| compound | space group | functional | result | measured |
|---|---|---|---|---|
| orthorhombic HgWO4 | Pnc2, #30 | r2SCANh | calculated direct gap E_g^dir 3.60 eV; calculated density 9.67 g/cm³ | HgWO4 (monoclinic, C2/c): density 9.212 g/cm³ |
| orthorhombic YTe | Cmcm, #63 | PBE | calculated band-gap energy 0.00 eV | YTe (Fm-3m): band gap 0 eV (a metal, no gap) |